Simulation summary

TiSiO₄ (Cmmm), -2.25% strain applied along the [100] axis by r2SCAN0 -> calculated bandgap energy 3.8 eV
RuTi₂LaO₆ (Cm) by SevenNet-l3i5 (machine-learned potential) (remark: doubtful; without LO-TO splitting) -> highest-frequency Γ mode without LO–TO splitting 738 cm⁻¹